HSE06 (relaxed in HSE06) run on interstitial O in amorphous In-Zn oxide (In:Zn = 5:1), mean over sites (remark: a learned potential made the glass; not checked against measurements; it may sooner change its charge at most sites; a lower hop is often missed) finished: lowest single-hop barrier (charge -2, the spare oxide ion moves on) = 0.86 eV, lowest single-hop barrier (charge 0, the O-O bond passes to another pair of O) = 1.52 eV